Q: What does DFT-r2SCAN give for the 193Ir Mössbauer spectrum of Ca2Ir3AgGe4 in P-4m2?
A: The mean isomer shift δ with respect to metallic iridium is 0.54 mm/s.

Task: estimate the DFT-r2SCAN result for the 193Ir Mössbauer spectrum of CrFe2Ir9 in P4/mmm.
Answer: mean isomer shift δ with respect to metallic iridium 0.47 mm/s